Computed values

Crystal & Symmetry & Functional & Result \\
\hline
BaCs$_2$HgSb$_2$ & Pmc2$_1$, no. 26 & r2SCAN+rVV10 & calculated smallest direct gap including spin–orbit coupling (SOC) 0.21 eV \\
K3PaV2Se6 & C2/m & r2SCAN+rVV10 & E$_{form}$ -1.43 eV/atom \\
Fe$_2$Hf$_3$Nb & P4/mmm, no. 123 & DFT (r2SCAN) & highest spin moment in any atom-centred sphere 1.24 Bohr magnetons \\
B$_4$CeNi & I4/mmm, no. 139 & DFT (r2SCAN) & hyperbolic bandwidth 0.00 eV; ⟨ε$_2$^inter⟩ (800–2500 nm) 34 \\